* tetragonal Nb2 Ru3 in I4/mmm, no. 139: PET-OMat-S (machine-learned potential) Γ-point frequency of the computational cell's topmost phonon branch 254.2 cm-1
* tetragonal Be2 Mg2 O1 Te3 in P-4m2, no. 115: DD-RSH-CAM computed bandgap energy 2.1 eV
* NiAs-type NiTe: PBEsol density of states within about 0.2 eV of the Fermi energy 0.552 states/eV per atom, average Fermi velocity 5.238 10⁵ m/s
* trigonal Au2 Mg1 Pd3 in P-3m1, no. 164, cell parameters taken from MgPd3Cu2: WC density of states within about 0.2 eV of the Fermi energy 0.202 states/eV per atom
* orthorhombic As2 Cd1 Ge1 In2 Sb2 in Fmm2, no. 42: r2SCAN formation energy from the elements -0.2 eV/atom
* tetragonal La1 Zn4 in I4/mmm, no. 139: MS1 computed bandgap energy 0.0 eV
* Ga5PAs2Sb2 in Imm2: PBEsol lowest zone-center optical phonon frequency (negative if imaginary) 46.16 cm-1
* trigonal Cu2 Ga3 in P-3m1, no. 164: r2SCAN+D3(BJ) density of states within about 0.2 eV of the Fermi energy 0.356 states/eV per atom
* tetragonal Ge2 La1 Pd1 Si1 in I4mm, no. 107: HISS density of states within about 0.2 eV of the Fermi energy 0.202 states/eV per atom, Voigt–Reuss–Hill shear modulus 42.17 GPa, isotropic Young's modulus in the Voigt–Reuss–Hill (VRH) scheme 112.0 GPa, C11 141.8 GPa, C12 105.6 GPa, C13 80.77 GPa
* CaLaZnSbO6 in Cm: SevenNet-0+D3(BJ) (machine-learned potential) (remark: without LO-TO splitting) highest-frequency Γ mode without LO–TO splitting 683 cm-1
* tetragonal Ba1 Cu2 Ga1 S4 in I-42m, no. 121: MS-PBEl density of states within about 0.2 eV of the Fermi energy 0.475 states/eV per atom
* TiMo5Pt2 in P-4m2: PET-OMat-S (machine-learned potential) lowest zone-center optical phonon frequency (negative if imaginary) 79.37 cm-1